First-principles data

HSE06 gives a Hg substitutional on Al in α-aluminum oxide (charge 0, spin 1/2, about C1 symmetry, nucleus: Hg with 6 O at 2.05 to 2.31 Å, part of the defect, 2.2 Å from the atom with the most spin) (remark: the isotropic part lacks core polarization) a ¹⁹⁹Hg isotropic hyperfine coupling constant A_iso of -1448 MHz and an anisotropic ¹⁹⁹Hg hyperfine constant b (A∥ = a + 2b) of 143 MHz.